| Compound | Space group | Case | Method | Density of states within about 0.4 eV of the Fermi energy [states/eV per atom] |
|---|---|---|---|---|
| PdNi3Au3In3 | P3m1 | neutral Ni vacancy defect (VNi) (next to 5 Au, 3 In and 3 Ni), calculated in a cell of 30 atoms | DFT (PBEsol) | 0.539 |